Simulation summary

[rev-vdW-DF2] atomic I on Cl-precovered Ru(0001) (6.9 Cl/nm²), slab cell with a surface area of 1.02 nm²: minimum bond length from adsorbed-species iodine to surface ruthenium = 2.67 Å
[rev-vdW-DF2] atomic I adsorbed on Ru/Si-terminated CsCl-type RuSi(110) precovered with 5.1 I per nm², slab cell with a surface area of 0.97 nm²: minimum bond length from adsorbed-species iodine to surface ruthenium = 2.68 Å